According to DFT (r2SCAN), Rb2LiCuCl6 (Fm-3m) has an average Bader volume of Rb of 26.4 Å^3, an average Bader volume of Li of 3.8 Å^3, an average Bader volume of Cu of 9.4 Å^3 and an average Bader volume of Cl of 29.1 Å^3.

According to DFT (r2SCAN), SrMg (Cmcm) has an average Bader volume of Sr of 27.9 Å^3 and an average Bader volume of Mg of 50.9 Å^3.

According to r²SCAN+U, CrWO4 (P21/c) has an average Bader volume of Cr of 7.8 Å^3, an average Bader volume of W of 9.7 Å^3 and an average Bader volume of O of 11.7 Å^3.

According to DFT (r2SCAN), LaMg14Al (Amm2) has an average Bader volume of La of 35.3 Å^3, an average Bader volume of Mg of 21.0 Å^3 and an average Bader volume of Al of 48.1 Å^3.

At the r²SCAN+rVV10 level, TlLuSe2 (R-3m) shows an average Bader volume of Tl of 29.9 Å^3, an average Bader volume of Lu of 14.6 Å^3 and an average Bader volume of Se of 32.6 Å^3.

According to r²SCAN+rVV10, C8H6N4O2 (P21/c) has an average Bader volume of C of 9.3 Å^3, an average Bader volume of H of 5.1 Å^3, an average Bader volume of O of 17.1 Å^3 and an average Bader volume of N of 12.3 Å^3.

According to DFT (r2SCAN), NiRhCu6 (Amm2) has an average Bader volume of Ni of 11.4 Å^3, an average Bader volume of Rh of 15.1 Å^3 and an average Bader volume of Cu of 11.2 Å^3.

According to DFT (r2SCAN), Sc2W3Si4 (P21/c) has an average Bader volume of Sc of 10.6 Å^3, an average Bader volume of W of 17.2 Å^3 and an average Bader volume of Si of 16.7 Å^3.

According to r²SCAN+rVV10, Ba6N3ClF2 (P-3m1) has an average Bader volume of Ba of 26.9 Å^3, an average Bader volume of N of 20.5 Å^3, an average Bader volume of Cl of 32.4 Å^3 and an average Bader volume of F of 16.5 Å^3.

According to DFT (r2SCAN), Hf3NiRu2GaAl2 (Amm2) has an average Bader volume of Hf of 13.7 Å^3, an average Bader volume of Ni of 21.2 Å^3, an average Bader volume of Ru of 24.3 Å^3, an average Bader volume of Ga of 16.0 Å^3 and an average Bader volume of Al of 9.4 Å^3.

According to DFT (r2SCAN), Sc4SbTe2Se (P2/m) has an average Bader volume of Sc of 12.3 Å^3, an average Bader volume of Sb of 37.3 Å^3, an average Bader volume of Te of 38.2 Å^3 and an average Bader volume of Se of 30.9 Å^3.

According to DFT (r2SCAN), dinickel boride (Ni2B) (C2/m) has an average Bader volume of Ni of 9.7 Å^3 and an average Bader volume of B of 6.8 Å^3.

According to DFT (r2SCAN), MgPd3B (Cm) has an average Bader volume of Mg of 5.8 Å^3, an average Bader volume of Pd of 19.1 Å^3 and an average Bader volume of B of 6.9 Å^3.

According to r²SCAN+U, NiAu2GeO4 (P2/m) has an average Bader volume of Ni of 8.8 Å^3, an average Bader volume of Au of 18.8 Å^3, an average Bader volume of Ge of 6.4 Å^3 and an average Bader volume of O of 10.6 Å^3.

At the DFT (r2SCAN) level, Y6Ru2Bi (Immm) shows an average Bader volume of Y of 21.3 Å^3, an average Bader volume of Ru of 33.8 Å^3 and an average Bader volume of Bi of 45.9 Å^3.

According to DFT (r2SCAN), Pt13Ag3 (Amm2) has an average Bader volume of Pt of 16.0 Å^3 and an average Bader volume of Ag of 13.6 Å^3.